Task: estimate the r2SCAN result for an In atom (with a share of the trapped electrons; neighbours O at 2.22, 2.24 and 2.36 Å; nearest metal Ga at 3.05 Å; 2.69 Å from the defect) at interstitial H (charge -1; as a hydroxyl; nearest metals Zn at 2.5 Å, In at 2.5 Å, In at 2.7 Å, Zn at 2.7 Å and Zn at 2.8 Å) in amorphous InGaZnO$_{4}$ quenched at 270 K/ps (remark: a learned potential made the glass; the structure isn't a minimum in HSE06; it may ionize in a larger cell; metals trap two of the electrons, and in HSE06 such forms are almost never as stable as charge +1; includes a lasting rearrangement of the glass).
Answer: s-electron gain inside the atomic sphere vs. the same atom with no defect 0.31

Q: What does r2SCAN give for a Ga atom (with a share of the trapped electrons; neighbours O at 1.84, 1.90 and 1.90 Å; nearest metal Ga at 2.34 Å; 2.94 Å from the defect) at interstitial H (charge -1; as a hydroxyl; nearest metals Ga at 2.4 Å, Zn at 2.5 Å, Zn at 2.6 Å, Zn at 2.7 Å and Ga at 2.9 Å) in a-In–Ga–Zn–O with cation ratio In:Ga:Zn = 1:3:6 (remark: a learned potential made the glass; metals trap two of the electrons, and in HSE06 such forms are almost never as stable as charge +1; includes a lasting rearrangement of the glass)?
A: The s-electron gain inside the atomic sphere vs. the same atom with no defect is 0.11.

Q: What does r2SCAN give for a Zn atom (with a share of the trapped electrons; neighbours O at 2.05, 2.07 and 2.21 Å; nearest metal Zn at 2.50 Å; 2.33 Å from the defect) at interstitial H (charge -1; as a hydroxyl; nearest metals Zn at 2.3 Å, Zn at 2.4 Å, Ga at 2.5 Å, Zn at 2.5 Å and Zn at 2.6 Å) in a-Ga-Zn-O (cation ratio Ga:Zn = 1:5) (remark: a learned potential made the glass; it may ionize in a larger cell; metals trap two of the electrons, and in HSE06 such forms are almost never as stable as charge +1; includes a lasting rearrangement of the glass)?
A: The s-electron gain inside the atomic sphere vs. the same atom with no defect is 0.10.

Q: What does r2SCAN give for an In atom (with a share of the trapped electrons; neighbours O at 2.15, 2.17, 2.27, 2.36 and 2.53 Å; nearest metal In at 2.90 Å; 3.18 Å from the defect) at interstitial H (charge -1; as a hydroxyl; nearest metals Zn at 2.2 Å, Zn at 2.7 Å, In at 2.7 Å, Zn at 2.7 Å and Zn at 2.8 Å) in a-In–Ga–Zn–O with cation ratio In:Ga:Zn = 1:1:4 (remark: a learned potential made the glass; it may ionize in a larger cell; metals trap two of the electrons, and in HSE06 such forms are almost never as stable as charge +1)?
A: The s-electron gain inside the atomic sphere vs. the same atom with no defect is 0.09.